Simulation summary

r²SCAN gives Mn6CoAl3 (space group R-3m) a modulus of rigidity of 53 GPa and a Young's modulus (Y) of 132 GPa.
r²SCAN gives C2 Mo1 Ta1 (space group R-3m) a modulus of rigidity of 205.1 GPa and a Young's modulus (Y) of 512 GPa.
r²SCAN gives Bi1 Mn1 (space group P4/mmm) a modulus of rigidity of 15 GPa and a Young's modulus (Y) of 40 GPa.
GGA-PBE gives Ta2 Ti1 V6 (space group I41/amd) a modulus of rigidity of 25 GPa and a Young's modulus (Y) of 72 GPa.
r²SCAN+rVV10 gives K2 O2 (space group Cmce) a modulus of rigidity of 16 GPa and a Young's modulus (Y) of 43 GPa.
GGA-PBE gives Ir1 Ta1 (space group Pmma) a modulus of rigidity of 96 GPa and a Young's modulus (Y) of 257 GPa.
r²SCAN gives Bi2 O1 Sr4 (space group I4/mmm) a modulus of rigidity of 28.6 GPa and a Young's modulus (Y) of 70 GPa.
r²SCAN predicts that Cu1 Mg1 Ru1 Sc1 (space group F-43m) has a modulus of rigidity of 49 GPa and a Young's modulus (Y) of 129 GPa.
r²SCAN predicts that Al3 C3 Gd1 (space group P63/mmc) has a modulus of rigidity of 141.3 GPa and a Young's modulus (Y) of 329 GPa.
r²SCAN gives Ga8 Hf2 Ni1 (space group P4/mmm) a modulus of rigidity of 42.7 GPa and a Young's modulus (Y) of 114 GPa.
r²SCAN+U predicts that rock-salt MnO (space group Fm-3m) has a modulus of rigidity of 68 GPa and a Young's modulus (Y) of 179 GPa. In experiments on it, the shear modulus is 68.49 GPa (rock salt, single crystal, 296 K, Hill average from single-crystal constants, ultrasonic pulse) and the Young's modulus is 173 GPa (cubic, 293 K, polycrystal average from single-crystal data).
r²SCAN gives BaIr2B2 (space group I4/mmm) a modulus of rigidity of 67 GPa and a Young's modulus (Y) of 167 GPa.
r²SCAN predicts that Sb1 V1 (space group Cmcm) has a modulus of rigidity of 46 GPa and a Young's modulus (Y) of 118 GPa.
r²SCAN predicts that Ga1 Hg3 La2 (space group P6/mmm) has a modulus of rigidity of 31 GPa and a Young's modulus (Y) of 80 GPa.
r²SCAN gives Au2 Co1 Ga6 (space group Immm) a modulus of rigidity of 23 GPa and a Young's modulus (Y) of 64 GPa.
r²SCAN gives C1 Ti3 Zn1 (space group Pm-3m) a modulus of rigidity of 116.7 GPa and a Young's modulus (Y) of 282 GPa.